Calculated properties

We ran DFT-HSE06 on a germanium dopant on a silicon site paired with interstitial oxygen in low quartz (silicon(IV) oxide) (charge -1, spin 1/2, about C1 symmetry, nucleus: O with 1 Si at 1.60 Å and 1 Ge at 1.76 Å, 2.65 Å from the atom with the most spin) and found that its isotropic ¹⁷O hyperfine constant A_iso is 6.07 MHz, its b(¹⁷O) in A∥ = a + 2b is 0.33 MHz, its ¹⁷O quadrupolar coupling constant CQ is -6.53 MHz, its asymmetry of the EFG tensor is 0.16, its integrated spin magnetization in the atom's Voronoi volume is -0.004 electrons and its site-projected net spin of s character (PAW sphere) is -0.001 electrons.